Simulation summary

monoclinic Ag$_{2}$Ge$_{2}$SSb$_{2}$Se$_{5}$ (No. 7)
functional: DFT-r2SCAN
net magnetic moment μ: 0.00 μB/atom

BaPdF5 (C2/c)
functional: DFT-r2SCAN
net magnetic moment μ: 0.00 μB/atom